Simulation summary

We ran HSE06 on r²SCAN geometries on an In atom (bonded to 6 O; 3.75 Å from the defect) at an O vacancy (charge +2; the missing O was bonded to 1 In and 3 Zn; nearest metals Zn at 1.9 Å, Zn at 2.1 Å, In at 2.2 Å, Zn at 2.5 Å and Zn at 3.6 Å) in amorphous oxide with a metal composition of In:Ga:Zn = 1:1:4 (remark: such values missed their lab check, which had only other elements; a learned potential made the glass) and found that its ¹¹⁵In C_Q is -120 MHz.
We ran a collision-limit estimate on CCSD(T)//PBE0-D3(BJ) on the gas-phase reaction RuCp(allyl)(CO) → Ru(allyl)(CO) + Cp (remark: not checked against measurements) and found that its log10 of an upper bound on the high-pressure rate constant in s⁻¹ at 200 °C is -28.8, its log10 of an upper bound on the high-pressure rate constant in s⁻¹ at 300 °C is -20.1 and its log10 of an upper bound on the high-pressure rate constant in s⁻¹ at 400 °C is -14.0.
When Co(C₂H₅)Cl* → CoCl* + C₂H₅* on Co(0001) is calculated with r²SCAN+rVV10//rev-vdW-DF2 (remark: the same calculation in rev-vdW-DF2 missed its lab check), the ETS − EIS, with the adsorbed reactant as initial state is 0.46 eV.
When gaseous PCl2(NEtMe) is calculated with PBE0-D3(BJ), the molecular dipole is 3.50 D, the highest occupied molecular orbital (HOMO) energy is -7.39 eV, the computed ΔE_HOMO-LUMO is 6.61 eV, the E_ZPVE is 302.3 kJ/mol, the standard molar entropy S°_m(298 K) is 411 J/(mol K) and the wavenumber of the strongest IR-active mode in the harmonic approximation is 467 cm-1.